Task: estimate the rev-vdW-DF2 result for CHNH2(ads) on Rh(111).
Answer: minimum bond length from adsorbed-species carbon to surface rhodium 2.03 Å, minimum bond length from adsorbed-species nitrogen to surface rhodium 2.11 Å, C-H bond length of the adsorbed species 1.10 Å, C-N bond length of the adsorbed species 1.47 Å and N-H bond length of the adsorbed species 1.03 Å